Computed values

Ca₃BAsO₃ [P6₃/mmc] was studied in PET-OMAD-S+D3(BJ) (machine-learned potential), where its compression modulus equals 70 GPa. Within MACE-MPA-0 (machine-learned potential), VTi₃CN [Imm2] is found to have a compression modulus of 175 GPa. RuBaAs₂ [R-3m] was studied in DFT-PBEsol, where its compression modulus equals 84 GPa. Within DFT-r2SCAN, LuCa₂S₃ [P-3m1] is found to have a compression modulus of 75 GPa. NbTa₂C₃ [Immm] was studied in MACE-MPA-0 (machine-learned potential), where its compression modulus equals 368 GPa. Within DFT-PBEsol, PbIn₄S₃ [I4/mmm] is found to have a compression modulus of 59 GPa. BaCuTe2 [I-4m2] was studied in DFT-r2SCAN, where its compression modulus equals 45 GPa. Within DFT-PBEsol, Hf₄CN [Cmmm] is found to have a compression modulus of 197 GPa. Within PET-OMAD-S (machine-learned potential), Ga₄In₂Sb₅P [Cm] is found to have a compression modulus of 49 GPa. Ta3TiW4 [Cmmm] was studied in PET-MAD-S 1.6 (machine-learned potential), where its compression modulus equals 188 GPa. Within DFT-PBEsol, Hf2InN [R3m] is found to have a compression modulus of 155 GPa. ordered Ta₀.₂₅Nb₀.₇₅CoGe [P-43m] was studied in DFT (LDA), where its compression modulus equals 212 GPa.